Simulation summary

Task: estimate the TASK result for an O vacancy near the interface of amorphous Al2O3 on amorphous InGa3Zn2O8 (5.0 Å into the amorphous InGa3Zn2O8 from interface 2, at a site bonded to 2 Ga + 2 Zn) (remark: one site in one model; a metastable level in HSE06; the same calculation in HSE06 missed its lab check).
Answer: ε(+1/0) − E_VBM, a-InGa₃Zn₂O₈ 1.61 eV

Q: What does TASK give for an O vacancy decorated with NH near the interface of amorphous HfO₂ on amorphous InGa₃Zn₂O₈ (0.7 Å into the a-InGa₃Zn₂O₈ from interface 1) (remark: one site in one model; a metastable level in HSE06; the glass itself may hold the carrier; the passivant doesn't stay bonded at the defect; the same calculation in HSE06 missed its lab check)?
A: The ε(+1/0) − E_VBM, a-InGa₃Zn₂O₈ is 0.22 eV.